Simulation summary

When PdAg [P-6m2] is calculated with optB88-vdW, the E_f is -0.06 eV per atom. When InAl2As2Sb [Pm] is calculated with MACE-MPA-0 (machine-learned potential), the E_f is -0.27 eV per atom. We ran r2SCAN meta-GGA on Al2BP2As [P3m1] (+1% biaxial strain in the (0001) plane, other dimensions held) and found that its strain energy is 2.527 meV per atom and its average in-plane normal stress (+ tensile, − compressive) is 2.205 GPa. When Zr2AlIn [I4/mmm] is calculated with BEEF-vdW, the mean atomic volume is 20.9 Å3/atom.